Calculated properties

Q: What does GGA-PBEsol give for Sr4Al2Ge2BiAs [Pm] (remark: doubtful: the cell and its end members may not have kept one structure)?
A: The ΔE_mix vs. P21/m Sr2AlGeAs and P21/m Sr2AlGeBi is 71.28 meV/atom.